First-principles data

With r2SCAN meta-GGA, we obtain for KAsHf2O6 in Amm2 (at 9 GPa) a conduction-band effective mass of 1.17 m₀.

With r2SCAN meta-GGA, we obtain for GaB₃NPAs₂ in Cm a conduction-band effective mass of 0.45 m₀.

Calculations on GaAl₅P₄As₂ in Cm with DFT-LDA (remark: doubtful) yield a conduction-band effective mass of 0.22 m₀.

Calculations on BeCd3S2Se2 in R3m with OFR2 yield a conduction-band effective mass of 0.13 m₀.

Calculations on NaInSnTe₄ in I-4 with DFT (PBEsol) yield a conduction-band effective mass of 0.35 m₀.

Calculations on AsOF in Cc with rVV10 yield a conduction-band effective mass of 0.75 m₀.

With TASK, we obtain for LuScCu2O2Se2 in P4mm a conduction-band effective mass of 1.44 m₀.

Calculations on Au₂HgSiS₃Se in Cm with PBEsol+D3(BJ) yield a conduction-band effective mass of 0.35 m₀.

Calculations on BaNb₂O₆ in Pmma (+0.8% (010) biaxial strain) with EV93 (remark: doubtful: the result may have an error that comes from the set-up or the analysis) yield a conduction-band effective mass of 0.68 m₀.

Calculations on B5PAs3Sb in R3m (+1% biaxial strain in the (0001) plane) with r2SCAN+D3(BJ) yield a conduction-band effective mass of 0.32 m₀.

With rVV10, we obtain for C₂Cl₄N₃P in Cmcm (remark: doubtful) a conduction-band effective mass of 3.61 m₀.

With GLLB-SC, we obtain for Na2Ta2Se3S in P3m1 (+2% biaxial strain in the (0001) plane, other dimensions held) (remark: doubtful) a conduction-band effective mass of 0.61 m₀.

Calculations on C₄H₆N₄O₃S₂ in P-1 (under biaxial strain of -1.5% in the (100) plane, other dimensions fixed) with r2SCAN+D3(BJ) (remark: doubtful) yield a conduction-band effective mass of 2.99 m₀.

With HSE06 hybrid DFT, we obtain for MgAg2SnSe4 in I-4 a conduction-band effective mass of 0.14 m₀.

Calculations on ordered Li₀.₅Na₀.₅AlSe₂ in I-42m with DFT-LDA yield a conduction-band effective mass of 0.21 m₀.

With r2SCAN+D3(BJ), we obtain for C₅H₄N₂O₃S₂ in P-1 a conduction-band effective mass of 2.32 m₀.